DFT results

compound, symmetry, case, functional, remark, result
monoclinic Zn4P6S18, No. 12, -, r²SCAN + spin-orbit coupling, -, Seebeck coefficient S of the undoped material in its most conductive direction at 900 K 789 uV/K; zero-doping Seebeck coefficient at 900 K in the second most conductive principal direction -767 uV/K; zero-doping Seebeck coefficient at 900 K in the third most conductive principal direction 606 uV/K
monoclinic K2TiS3 (potassium titanium sulfide), No. 15, holes, HSE06 + spin-orbit coupling, -, thermopower at 300 K for a doping level of 1e+18 cm⁻³ 594 uV/K; thermopower at 300 K for a doping level of 1e+19 cm⁻³ 396 uV/K; thermopower at 300 K for a doping level of 1e+20 cm⁻³ 203 uV/K; thermopower at 300 K for a doping level of 1e+21 cm⁻³ 47 uV/K
cubic Dy3Au3Sb4 (dysprosium gold antimonide), No. 220, at 300 K, DFT (r2SCAN), -, median MFP of heat-carrying phonons 38 nm; thermal-conductivity-weighted median phonon group velocity 1.8 km s⁻¹; median τ of heat-carrying phonons 23 ps
tetragonal Rb2PdH4 (rubidium palladium hydride), No. 136, -, DFT (r2SCAN), -, Rb c-axis RMS displacement at 298 K 0.184 Å; root-mean-square displacement of rubidium perpendicular to the c axis at 298 K 0.170 Å; Pd c-axis RMS displacement at 298 K 0.155 Å; root-mean-square displacement of palladium perpendicular to the c axis at 298 K 0.146 Å; H c-axis RMS displacement at 298 K 0.207 Å; root-mean-square displacement of hydrogen perpendicular to the c axis at 298 K 0.226 Å
monoclinic VB3 (vanadium boride), No. 12, -, DFT (r2SCAN), -, Eliashberg coupling constant λ 0.21; relative contribution of the three lowest phonon branches to λ 21 %; superconducting critical temperature T_c 0.00 K; anisotropic T_c 0.00 K; Sommerfeld constant γ including the electron-phonon factor (1 + λ) 2.2 mJ/(K² mol of formula units); Fermi-level density of states g(E_F) summed over spin 0.19 per eV per atom
tetragonal Sr2Rh4ZnAs3 (strontium rhodium zinc arsenide), No. 115, -, DFT (r2SCAN), -, Eliashberg coupling constant λ 0.60; relative contribution of the three lowest phonon branches to λ 39 %; superconducting critical temperature T_c 1.9 K; anisotropic T_c 2.1 K; superconducting transition temperature from the McMillan formula 2.2 K; Allen-Dynes superconducting critical temperature 2.2 K
monoclinic Sr2CuCl6 (strontium copper chloride), No. 14, -, r²SCAN+rVV10, -, phonon free energy F_ph(50 K) 27 meV atom⁻¹; phonon free energy F_ph(100 K) 23 meV atom⁻¹; phonon free energy F_ph(200 K) 1 meV atom⁻¹; phonon free energy F_ph(298 K) -32 meV atom⁻¹; phonon free energy F_ph(600 K) -175 meV atom⁻¹; phonon free energy F_ph(1000 K) -425 meV atom⁻¹
rhombohedral InCuTeS, No. 160, electrons, HSE06 + spin-orbit coupling, -, thermopower at 900 K for a doping level of 1e+18 cm⁻³ -31 uV/K; thermopower at 900 K for a doping level of 1e+19 cm⁻³ -32 uV/K; thermopower at 900 K for a doping level of 1e+20 cm⁻³ -36 uV/K; thermopower at 900 K for a doping level of 1e+21 cm⁻³ -52 uV/K
orthorhombic Sr2MgBi2 intermetallic, No. 36, at 600 K, r²SCAN+rVV10, -, lattice contribution to the thermal conductivity along a within one grain of size 100 nm 0.78 W/(m·K); intragranular κ_lat along the b axis (grain size 100 nm) 0.49 W/(m·K); intragrain lattice thermal conductivity along c for a grain size of 100 nm 0.56 W/(m·K)
monoclinic BaPt2S4 (barium platinum sulfide), No. 11, -, DFT (r2SCAN), -, average on-site force constant of Ba 45 N/m; average on-site force constant of Pt 244 N/m; average on-site force constant of S 181 N/m
cubic potassium metaantimonate, No. 227, -, DFT (r2SCAN), without LO-TO splitting, highest optical phonon frequency at Γ 775 cm^-1
monoclinic SrSiP2O8, No. 12, -, DFT (r2SCAN), -, high-frequency dielectric constant 2.70; ε_ionic 6.50; refractive index (RI) 1.64; optical birefringence 0.018; below-gap reflectance 0.059; high-frequency polarizability α_∞ 12.1 Å³ per formula unit